First-principles data

AlNaHg2As2 (space group Ibam), fixed K2NaAlAs2 cell by GGA-PBE => average nearest-neighbor distance 2.725 Å, ⟨d⟩ from the Hg site to its 14 NNs 3.813 Å
Pb3SnS4 (space group P4/mmm) by GGA-PBEsol => cell parameter a 4.143 Å, c-axis length 11.76 Å, crystallographic density Dx 7.145 g cm⁻³